Calculated properties

hexagonal ZnNiCe (P6̄2m, no. 189), neutral missing nickel atom (VNi) (9-fold site), simulation box of 27 atoms / DFT (PBEsol) / DOS within ~0.4 eV of E_F 2.452 states/eV per atom
tetragonal Co₂La₃Si₂N₃(1 0 0) (I4/mmm, no. 139), 7.5 Å thick / optPBE-vdW / workfunction 3.1 eV
BaZnGe, (11-20) film, about 9 Å thick, with Sr for the outermost Ba / DFT (PBEsol) (remark: doubtful: the gap is so narrow that the bands may be crossed or inverted) / calculated energy gap 0.1 eV
cubic GaRhVTi(1 1 0) (F4̄3m, no. 216), 4.3 Å thick / DFT (r2SCAN) / DOS within ~0.2 eV of E_F 0.601 states/eV per atom / near-E_F spin polarization 48.98 % / maximum local spin moment 2.374 μ_B
triclinic AlAgSiTe₃Se (P1, no. 1) / DFT (r2SCAN) (remark: doubtful) / hole effective mass (harmonic mean over directions) 1.129 m_e
rhombohedral Ni₃MnSe₆ (R3̄, no. 148) / DFT (PBEsol) / D_calc 6.993 g/cm^3 / avg. NN distance r_NN 2.383 Å / lattice parameter along the a axis 6.170 Å / unit cell dimension c 15.23 Å / average distance d_avg from Ni to the 6 nearest atoms 2.411 Å / average distance d_avg from Mn to the 6 nearest atoms 2.424 Å
orthorhombic diniobium carbide (Nb₂C) (Pbcn, no. 60) / r²SCAN+SOC / DOS within ~0.4 eV of E_F 0.475 states/eV per atom
orthorhombic CaSrGeS₄ (Fdd2, no. 43) / DFT (r2SCAN) / effective mass of electrons 0.66 m_e
monoclinic Zn₃Cd₂MgSe₆ (Cm, no. 8), gallium on the cadmium site (GaCd) (site 2 of 2), 1-in-6 replacement / DD-r²SCANH / calculated widest band gap in the vicinity of the Fermi level 1.545 eV / maximum local spin moment 0.171 μ_B
cubic ordered Mg₂Si₀.₅Ge₀.₅Se₄ (F4̄3m, no. 216) / PET-MAD-S 1.6 (machine-learned potential) / formation energy -0.9 eV per atom
tetragonal PdRhSrP₂ (I4̄m2, no. 119) / DFT (r2SCAN) / DOS within ~0.2 eV of E_F 0.597 states/eV per atom
cubic ScRbCs₂F₆ (Fm3̄m, no. 225) / DFT (r2SCAN) / average volume per atom 21 Å^3/atom